Simulation summary

Calculations on the (10-1) surface plane of ZrCr5P3 [P21/m] (Zr termination above 2 Cr) with r²SCAN yield a work function of 3.4 eV.
Calculations on Zr on Lu's site in Lu2WO6 [P2/c] (site 4g at 0.3 0.32 0.92) with r²SCAN with HSE06 band edges (remark: further charges may be stable) yield an emission width at 300 K (hole capture at charge 0) of 0.63 eV.
Calculations on the point defect Cl(i) in hafnium silicate (HfSiO4) [I41/amd] with r²SCAN with HSE06 band edges yield a zero phonon line (electron capture at charge 0) of 4.68 eV, a relaxation energy (electron capture at charge 0) of 1.69 eV, a mean phonon energy (electron capture at charge 0) of 62 meV, a lower bound on the Huang Rhys factor (electron capture at charge 0) of 27.0, a classical barrier to nonradiative capture (electron capture at charge 0) of 1.33 eV and an emission peak if radiative (electron capture at charge 0) of 2.99 eV.
With r²SCAN, we obtain for the (110) surface of Mn2FeGe [F-43m] (ending in Mn2FeGe over Mn2FeGe) a work function of 4.5 eV.